Calculated properties

We ran PET-OMat-S (machine-learned potential) on the Fe-Co-Pt-Ni compound Fe2CoPtNi4 (Pmmm) (+0.75% shear, axes [100] and [010]) and found that its strain energy is 0.265 meV atom⁻¹ and its shear stress component is 0.967 GPa. We ran PBE on Cr2SiO4 (Fddd) and found that its maximum first-shell bond length around silicon is 1.648 Å.